crystal, case, functional, remark, result
reaction (Cp)* → cyclo[CCHCHCHCH]* + H* on Si-terminated hexagonal MoSi2(10-11), -, harmonic transition-state theory on r²SCAN+rVV10//rev-vdW-DF2, the same calculation in rev-vdW-DF2 missed its lab check on barriers, "log10 of the forward rate constant in s⁻¹ (200 °C) 0.6; log10 of the forward rate constant in s⁻¹ (300 °C) 2.6; log10 of the forward rate constant in s⁻¹ (400 °C) 4.1; log10 of the backward rate constant in s⁻¹ (300 °C, per site at unit coverages) -3.7"
reaction Ni(tmeda)Cl2* → Ni(CH3N(CH2)CH2CH2N(CH3)CH3)Cl2* + H* on Al/Ni-terminated NiAl(110) precovered with 11.0 H per nm², "1.64 nm² cell, tmeda: tetramethylethylenediamine", harmonic transition-state theory on RPBE//rev-vdW-DF2, "may be too fast, as any rise to the separated fragments isn't counted; may be bound too weakly, as this method favours another spin", log10 of the forward rate constant in s⁻¹ (200 °C) -7.9; log10 of the forward rate constant in s⁻¹ (300 °C) -4.4; log10 of the forward rate constant in s⁻¹ (400 °C) -2.0
the reaction CHCHCCHCH* → CHCHCCHC* + H* on Si-terminated HfSi(210) (axes b < c < a), -, harmonic transition-state theory on rev-vdW-DF2, this method missed its lab check on barriers, "log10 of the forward rate constant in s⁻¹ (200 °C) 3.9; log10 of the forward rate constant in s⁻¹ (300 °C) 5.5; log10 of the forward rate constant in s⁻¹ (400 °C) 6.7; log10 of the backward rate constant in s⁻¹ (300 °C, per site at unit coverages) 6.2"
reaction AlCpCl2* → AlCpCl* + Cl* on Al/Cu-terminated θ-CuAl2(101), -, harmonic transition-state theory on RPBE//rev-vdW-DF2, -, "log10 of the forward rate constant in s⁻¹ (200 °C) 12.8; log10 of the forward rate constant in s⁻¹ (300 °C) 12.9; log10 of the forward rate constant in s⁻¹ (400 °C) 12.9; log10 of the backward rate constant in s⁻¹ (300 °C, per site at unit coverages) 11.0; log10 of the reaction probability per collision from the gas (300 °C) -0.9"